Calculations on rock-salt lanthanum monoarsenide (Fm-3m, cubic) with r²SCAN+rVV10 yield an absorption of a small sphere in water (400 to 700 nm) of 10 μm²/μm³ and an absorption of a small sphere in water (700 to 1350 nm) of 4.5 μm²/μm³.
With DFT-r2SCAN, we obtain for Ir2PtB2 (I4/mmm, tetragonal) an absorption of a small sphere in water (400 to 700 nm) of 17 μm²/μm³ and an absorption of a small sphere in water (700 to 1350 nm) of 2.4 μm²/μm³.